Computed values

hafnium in P6$_{3}$/mmc, Li interstitial by r2SCAN meta-GGA => magnetic moment on the Li atom 0 Bohr magnetons, relaxation volume 13.4 Å^3, nearest Li–Hf separation 2.28 Å